{"compound": "non-crystalline In–Ga–Zn oxide with [In]:[Ga]:[Zn] = 1:3:2", "system": "O atom (neighbours Ga at 1.82 Å (which has 4 O), Ga at 1.87 Å (5 O), Zn at 2.01 Å (5 O); 3.31 Å from the defect) at an O vacancy (charge +2; the missing O was bonded to 1 In, 1 Ga and 1 Zn; nearest metals In at 2.4 Å, Zn at 2.4 Å, Ga at 3.2 Å, Ga at 3.3 Å and In at 3.4 Å)", "method": "r²SCAN", "remark": "such values missed their lab check; a learned potential made the glass; includes a lasting rearrangement of the glass", "oxygen-17 quadrupolar coupling C_Q [MHz]": 5.72, "η (EFG)": 0.40}
{"compound": "cubic GaAs", "system": "Ti_{Ga}, charge state +1, free-carrier scattering neglected, defect concentration 1 × 10²⁰ cm⁻³", "method": "r²SCAN + T-matrix and Boltzmann transport", "remark": "this method missed its lab check on dopants that give free carriers; the defect's scattering is probably a little low", "κL (300 K, boundary MFP 20 nm) [W/m-K]": 5.85, "κL (300 K, boundary MFP 100 nm) [W/m-K]": 11.7, "κL (300 K, boundary MFP 1000 nm) [W/m-K]": 20.1}
{"compound": "(2×1)-reconstructed Si(001) slab with the remaining surface sites capped by Cl atoms", "system": "reaction NH3(g) → NH2* + H* (dissociative adsorption) at the two atoms of one dimer (bare Si and bare Si), calculated in a cell of 2.36 square nanometers", "method": "HSE06-D3(BJ)//r²SCAN+rVV10", "remark": "r2SCAN+rVV10 missed its lab check on barriers", "intrinsic activation energy (adsorbed state to transition state) [eV]": 1.17, "energy of the transition state with respect to the infinitely separated reactants [eV]": -0.83, "reverse barrier height [eV]": 1.72}
{"compound": "the reaction Al(CH3CH(CH2)CH3)Cl* → Al(CH3CH(CH2)CH3)* + Cl* on Al-terminated θ-CuAl2(001)", "method": "rev-vdW-DF2", "remark": "this method missed its lab check", "activation energy from the adsorbed reactant [eV]": 0.43}
{"compound": "interstitial N in a stack of amorphous HfO₂ sandwiched between TiN(001) electrodes", "system": "interface #1, 2.2 Å from the electrode's outermost atomic layer, 8.6×10¹³/cm²", "method": "LAK", "remark": "one site in one model; the defect moves or rebonds away from this site; includes a wider rearrangement of the stack; only its sign was checked against measurements", "electron barrier shift (positive for an increase in effective work function) [eV]": 0.68}
{"compound": "the gas-phase dissociation acnac⁻ → CH3C(O)CHC(CH3)N + CH3⁻", "system": "parent molecule: the neutral radical of the 4-methylamino-3-penten-2-onato ligand", "method": "ωB97M-V//ωB97X-D3(BJ)", "remark": "not checked against measurements", "ΔE_diss(0 K) [eV]": 5.28}
{"compound": "amorphous oxide of In and Ga in the atomic ratio 2:1", "system": "O vacancy holding one H (charge 0; as H on metal; the missing O was bonded to 2 In and 2 Ga; nearest metals Ga at 1.9 Å, Ga at 2.1 Å, In at 2.2 Å, In at 2.6 Å and Ga at 3.4 Å)", "method": "r²SCAN", "remark": "not checked against measurements; a learned potential made the glass; it may ionize in a larger cell; this form is never the stable one in HSE06", "standard deviation σ of the entire In, Ga and H hyperfine pattern in ESR [mT]": 460.8, "root-mean-square width of the entire electron spin resonance spectrum arising from indium, gallium and hydrogen hyperfine interactions (neglecting the nucleus that broadens it most) [mT]": 36.2, "spin participation ratio (as a fraction of a cell of about 180 atoms)": 0.041}
{"compound": "H₂_ads + Cl_ads -> HCl_ads + H_ads on CoSi₂(111) (Si-terminated)", "method": "rev-vdW-DF2", "d(H–H) at the saddle point for the bond being cleaved [Å]": 1.06, "H-Cl bond length in the transition state (forming bond) [Å]": 1.54, "TS imaginary mode frequency with a frozen slab (absolute value) [cm^-1]": 720, "q_Bader(ads) at the TS [e]": -0.62, "zero-point energy contribution to the forward activation barrier [eV]": -0.01}
{"compound": "gas-phase dissociative electron attachment e⁻ + CuCp(CNMe) → Cu(CNMe)⁻ (as loosely held pieces) + Cp", "system": "CNMe: methyl isocyanide", "method": "B2GP-PLYP-D3(BJ)//ωB97X-D3(BJ)", "remark": "not checked against measurements", "reaction threshold energy from thermochemistry at 0 K [eV]": 3.20}
{"compound": "isolated Ga⁰–Os⁰ atom pair", "system": "most stable electronic state found, E = 0 for the dissociated atoms", "method": "scalar-relativistic ωB97M-V", "remark": "not checked against measurements; lacks spin-orbit coupling, which matters here", "pair interaction energy at an interatomic distance of 1.6 Å [eV]": 10.15, "pair interaction energy at an interatomic distance of 1.8 Å [eV]": 2.222, "pair interaction energy at an interatomic distance of 2 Å [eV]": -0.368, "pair interaction energy at an interatomic distance of 2.2 Å [eV]": -1.843}
{"compound": "amorphous InGaZnO₄", "system": "Ga atom (bonded to 4 O; 3.94 Å from the defect) at an O vacancy holding one H (charge +1; as H on metal; the missing O was bonded to 2 In and 1 Zn; nearest metals In at 2.1 Å, In at 2.1 Å, Zn at 2.3 Å, Ga at 2.9 Å and Zn at 3.1 Å)", "method": "r²SCAN", "remark": "such values missed their lab check; a learned potential made the glass; the structure isn't a minimum in HSE06", "⁷¹Ga quadrupolar coupling constant C_Q [MHz]": 12.9, "η (EFG)": 0.89}
{"compound": "α-cristobalite SiO2(101) with 4.9 single silanols per nm²", "system": "surface O atom (bonded to Si, and to Ru of the adsorbate; accepting an H bond from O; 0.4 Å below the adsorbate-free surface's top heavy atom) beside the adsorbed product of the step O-Ru(C5H5)* + N2H4 → O-Ru(NHNH2)* + CpH (earlier: RuCp2 binds at O-H and loses Cp as CpH), coverage 0.61 per nm²", "method": "r²SCAN on r²SCAN+rVV10 geometries", "remark": "the product may have lower forms", "ground-state Bader charge of O [e]": -1.44, "atoms-in-molecules (AIM) charge on O with the core vacancy present and its charge counted [e]": -0.85}
{"compound": "gas-phase reaction BiCl2I → BiCl2 + I", "method": "CCSD(T)//PBE0-D3(BJ)", "remark": "not checked against measurements", "bond strength as the dissociation enthalpy at T = 298 K [kJ mol⁻¹]": 189.4}
{"compound": "Σ51 (772)[1-10] symmetric tilt grain boundary in bcc W", "method": "GGA-PBEsol", "remark": "not checked against measurements", "W_sep (work of separation) [J/m2]": 5.09}
{"compound": "amorphous MoO3 with 4.1 OH per nm² (a model of molybdenum's native oxide)", "system": "reaction O-H* + HfCl4 → O-HfCl3* + HCl at a full inhibitor layer of aniline (bound by aniline + OH* → C6H6N* + H2O; 2.7 per nm²), less one molecule per cell,, 1.46 nm² cell, gas at 10 Pa", "method": "transition-state theory on optB88-vdW//r²SCAN+rVV10", "remark": "not checked against measurements; a structure isn't fully relaxed; from a constrained structure, not a true saddle; one patch of a glass that a learned potential made; with estimated vibrations", "log10 of the net rate per site in s⁻¹ at 150 °C, ignoring competing reactions": 4.2, "log10 of the net rate per site in s⁻¹ at 250 °C, ignoring competing reactions": 4.1, "log10 of the net rate per site in s⁻¹ at 350 °C, ignoring competing reactions": 4.1}
{"compound": "gas-phase reaction TaCl4(NC4H8) → TaCl4 + NC4H8", "system": "NC4H8: pyrrolidino", "method": "PBE0-D3(BJ)", "Ta-N bond length to the leaving ligand in the reactant [Å]": 1.900, "total Wiberg-Mayer bond index to the leaving ligand": 1.26, "relaxed stretching force constant of the bond being broken [N/m]": 419, "Bader charge of the leaving ligand in the reactant [e]": -0.29, "electronic bond dissociation energy without fragment relaxation [kJ mol⁻¹]": 424}
{"compound": "fluorinated wurtzite ZnO(10-10), with 11.9 F per nm²", "system": "ligand transfer F* + Al(C2H5)3 → C2H5* + AlF(C2H5)2, which hands C2H5 to a top Zn atom (originally bonded to 4 F and 1 O), 1.34 nm² cell", "method": "r²SCAN+rVV10", "remark": "the surface is metastable, as it has a lower form", "new C–Zn bond length in the product [Å]": 1.96}
{"compound": "bare monoclinic HfO2(-111)", "system": "surface Hf atom (bonded to 6 O, and to O of the adsorbate; 0.8 Å below the adsorbate-free surface's top heavy atom; one of 2 alike) beside reacted H2O2 (split into HO2 (on Hf) and H (on O)), coverage 0.76 per nm²", "method": "r²SCAN ΔSCF on r²SCAN+rVV10 geometries", "remark": "its lab check passed, but had no case like this; its calibration, in a metal, may not carry over; other products may be lower; less sure for a transition metal in a compound", "Hf 4f7/2 XPS peak position on a binding-energy scale zeroed at the adsorbate-free surface's vacuum level and calibrated with one measured line [eV]": 21.51}
{"compound": "polar Pca2₁ phase of HfO₂ with 6.25 cat.% La and compensating vacancies on 1.56% of O sites", "system": "(001) film, +3% biaxial strain, Hf₃₀La₂O₆₃ SQS cell, single domain, axis 1 = long axis, axis 3 ∥ P (fluorite reference)", "method": "LDA", "remark": "not checked against measurements", "piezoelectric tensor element e33 [C m⁻²]": -2.43, "piezoelectric tensor element e31 [C m⁻²]": -3.41, "piezoelectric tensor element e32 [C m⁻²]": -2.11, "piezoelectric tensor element e15 [C m⁻²]": -0.77, "piezoelectric tensor element e24 [C m⁻²]": 0.31}
{"compound": "dissociative attachment process e + CF₃OCHF₂ → H + CF₃OCF₂⁻ in the gas phase", "system": "parent molecule: difluoromethyl trifluoromethyl ether", "method": "PBE0-D3(BJ)//ωB97X-D3(BJ)", "remark": "not checked against measurements", "reaction threshold energy from thermochemistry at 0 K [eV]": 2.27}
{"compound": "isolated Mn⁰–Fe⁰ atom pair", "system": "lowest electronic state found, unrestricted calculation", "method": "scalar-relativistic MP2", "remark": "unlike r2SCAN's", "Nα − Nβ at R = 1.2 Å": 1}
{"compound": "H interstitial in amorphous In-Ga-Zn-O (In:Ga:Zn = 2:3:1)", "system": "EF − E_CBM = 0, Δμ = 0 with respect to ½H₂", "method": "r²SCAN", "remark": "a learned potential made the glass; not checked against measurements", "sample-to-sample standard deviation of the lowest-energy-site formation energy, charge state +1 [eV]": 0.21, "sample-to-sample spread (1σ) in the formation energy at the most stable site for charge -1, taking only the hydride form for charge -1 [eV]": 0.12}
{"compound": "orthorhombic intermetallic Au₃In", "space_group": "Pmmn, No. 59", "system": "after r2SCAN structural relaxation, unit cell with a < c < b", "method": "r²SCAN with spin–orbit coupling + Boltzmann transport with a constant mean free path", "remark": "the same calculation in r2SCAN missed its lab check; the mean Hall coefficient's sign depends on the scattering that is assumed", "ordinary Hall coefficient R0 at 295 K in a weak field parallel to a (negative for electron-like carriers) [×10⁻¹⁰ m³/C]": -0.344, "low-field ordinary Hall constant at 295 K for a field applied along the b direction (positive if hole-like) [×10⁻¹⁰ m³/C]": 0.777, "295 K low-field ordinary Hall coefficient (B along c, electrons negative, holes positive) [×10⁻¹⁰ m³/C]": 0.417, "ordinary Hall coefficient R0 in the weak-field limit at 295 K, averaged over directions (negative for electron-like carriers) [×10⁻¹⁰ m³/C]": 0.283}
{"compound": "Be-substituted, oxygen-deficient TiO₂ (α-PbO₂ type, 1 Ti replaced and 1 O removed per 8 f.u.)", "system": "energetically preferred among sampled configurations, mechanically free, P1 structure", "method": "r²SCAN+rVV10", "remark": "not checked against measurements; the α-PbO2-type cell is partly reconstructed; the α-PbO2-type cell's phonons weren't tested", "avg. bond distance for Ti [Å]": 1.914, "effective coordination number (ECN) of titanium": 5.1, "avg. bond distance for Be [Å]": 1.648, "effective coordination number (ECN) of beryllium": 3.9}